crystal	space group	theory	vacuum work function [eV]
(110)-oriented CsCl-type ZrRu surface	-	PBE	4.14
(100)-oriented PrRhGe3 surface	I4mm, No. 107	r2SCAN	4.08